DFT results

With DFT-PBEsol, we obtain for a neutral Sr vacancy in BaSrBiAt (R3m) (28-atom cell) a net spin moment of the cell of 2 μB and a largest spin moment on one atom of 0.309 μB.

With r2SCAN+rVV10, we obtain for sodium hexafluoroferrate (Na3FeF6) (P21/c, monoclinic) a largest spin moment on one atom of 4.167 μB.

Calculations on a (001) slab of AuSnSb (P213, cubic) (6.6 Å film) with WC (remark: doubtful: it includes the strain energy of another functional's geometry) yield a surface energy of 0.70 J/m².

Calculations on Te_P (9-fold site) in MgCo6P4 (P-6m2, hexagonal) (1 in 12) with r2SCAN+SOC yield a density of states within about 0.4 eV of the Fermi level of 0.588 states/eV per atom.

With DFT-r2SCAN, we obtain for a (100) slab of ScPdAuAg (I-4m2, tetragonal) (8.0 Å film) a mean distance to the nearest neighbour of 2.828 Å, a distance between the film's outermost nuclei of 6.458 Å and a shortest distance between two atoms of 2.796 Å.

Calculations on the (10-10) surface of Hf3Co2Zn3 (P-62m) (5.8 Å film) with DFT-r2SCAN yield a work function of 3.79 eV.

With r2SCAN+rVV10, we obtain for a two-dimensional structure of NiC4N2H8O4 (C2/m, monoclinic) (1 layer) a height between the outermost atoms of 2.688 Å, a lattice constant a of 5.338 Å and a lattice constant b of 7.598 Å.

With DFT-HSE06, we obtain for the (001) surface of Ni3Al (Pmmn) (4.3 Å film) a density of states within about 0.2 eV of the Fermi level of 0.616 states/eV per atom.

With PET-OMat-S (machine-learned potential), we obtain for a (11-20) slab of BaLa2Co (R-3m, rhombohedral) (6.0 Å film) a surface energy of 0.48 J/m².

Calculations on a (110) slab of Fe2Nb2O7 (C2/m, monoclinic) (10.0 Å film) with MVS yield an ionization potential of 4.29 eV.

With PET-OMat-S (machine-learned potential), we obtain for Ba_Sr in Sr2AgCu3Sb4 (C222, orthorhombic) (1 in 6) a substitution energy of -0.16 eV.

With DFT-HSE06, we obtain for a (110) slab of cubic Rb3Bi (Fm-3m, cubic) (6.3 Å film) a surface energy of 0.16 J/m².

Calculations on Au_Si in A15 trimolybdenum silicide (1 in 8) with DFT-PBEsol yield a lattice constant a of 4.879 Å, a mean distance from the doped site to its 12 nearest neighbours of 2.776 Å and a change in volume per atom of 1.102 %.

With PBEsol+DMFT, we obtain for Ru_Cu in chalcopyrite copper gallium telluride (1 in 10) a largest lasting moment of a d shell in the paramagnet of 2.165 μB and a largest instantaneous moment of a d shell of 2.385 μB.

With PET-OMat-S (machine-learned potential), we obtain for Ba3SnCl2 (Immm, orthorhombic) a volume of 39.5 Å³ per atom.

Calculations on In7NP6 (Imm2, orthorhombic) with DFT-r2SCAN yield a lattice constant a of 4.084 Å, a lattice constant b of 28.74 Å and a lattice constant c of 5.738 Å.

Calculations on Cu_Ir in Sr2Ca6Ir (Fm-3m, cubic) (1 in 4) with DFT-HSE06 yield a density of states within about 0.4 eV of the Fermi level of 0.776 states/eV per atom.

With DFT-PBEsol, we obtain for VMnRuZn (F-43m, cubic) (remark: doubtful) a lattice constant a of 5.870 Å.

Calculations on Sn3GeSi6 (Cm) with DFT-HSE06 yield a calculated widest gap near the Fermi level of 0.677 eV and a calculated gap between filled and empty levels of 0.677 eV.

With DFT-PBEsol, we obtain for Ti_Zr (next to 4 Au, 4 In and 4 Zr) in Zr3Au2In (P4/mmm, tetragonal) (1 in 12) a substitution energy of 0.41 eV.

Calculations on the (110) surface of IrNi3CuAl5 (P4mm) (6.2 Å film) with DFT (LDA) (remark: doubtful: it includes the strain energy of another functional's geometry) yield a surface energy of 2.07 J/m².

Calculations on Cu4Sn3SiP8 (C2, monoclinic) with DFT-PBEsol yield a calculated band gap of 0.00 eV.

With DFT-PBEsol, we obtain for a (10-11) slab of CaZn2Sb2 (P-3m1, trigonal) (13.6 Å film) a surface energy of 0.37 J/m².

Calculations on Sc2HfRu3 (P4/mmm, tetragonal) with DFT-r2SCAN yield a volume of 16.5 Å³ per atom.

With MS0, we obtain for Fe_Zn in wolframite-type zinc tungstate (1 in 4) (remark: doubtful: it includes the strain energy of another functional's geometry) a substitution energy of 0.28 eV.

With DFT-PBEsol, we obtain for a thin (100)-oriented layer of HfTaSi (about 11 Å thick (on the ordered crystal's own axes), with Mo for the outermost Ta) a mean distance to the nearest neighbour of 2.658 Å, a height between the outermost atoms of 9.562 Å and a distance from a replaced site to the nearest atom of the rest of the film of 2.584 Å.

Experiment gives PbSe (clausthalite, Fm-3m) a formation enthalpy of -24.6 kcal/mol, or -0.533 eV/atom. Calculations on PbSe (P63/mmc) with r2SCAN+rVV10 yield a formation energy of -0.62 eV per atom.

Calculations on P_N in Ta4Al2CN (P-3m1, trigonal) (1 in 4) with DFT (LDA) (remark: doubtful: it includes the strain energy of another functional's geometry) yield a substitution energy of 3.36 eV.

With DFT-HSE06, we obtain for C substituting for N in La3NTe3 (C2/m) (1 in 4) (remark: doubtful: it includes the strain energy of another functional's geometry) a substitution energy of 3.89 eV.

With DFT-HSE06, we obtain for Ba2SiS4 (P21/m) a formation energy of -1.80 eV per atom.

With r2SCAN+SOC, we obtain for a neutral Pd vacancy (site 5 of 6) in Pd15AuIn4 (P4/mmm) (40-atom cell) a density of states within about 0.4 eV of the Fermi level of 0.739 states/eV per atom.

Calculations on Sn substituting for Sc in AlB2-type ScB2 (P6/mmm) (1 in 8) with DFT-r2SCAN yield a lattice constant a of 3.133 Å, a lattice constant c of 3.564 Å, a mean distance from the doped site to its 12 nearest neighbours of 2.591 Å and a change in volume per atom of 0.471 %.